First-principles data

PdIn4 in C2/m, monoclinic by PBEsol → volumetric mass density 8.343 g/cm³, average nearest-neighbor distance 2.842 Å, unit-cell edge length a 5.600 Å, lattice constant b 3.307 Å, cell length c 12.39 Å, lattice parameter β (conventional cell) 101.2 °